SrAu2Sn2 intermetallic (P21/m), (0 1 0) face, 9.2 Å thick layer by PBEsol -> workfunction 3.92 eV
NbW2 (Cmmm), (100) surface, 8.0 Å film by r²SCAN+rVV10 -> workfunction 4.23 eV
Mg3RhCu2In3 intermetallic (P-62m), (10-10) face, 13.1 Å thick layer by HISS -> workfunction 4.14 eV
RuIr5 intermetallic (P4/mmm), (1 1 0) face, 3.8 Å thick layer by LDA -> workfunction 5.64 eV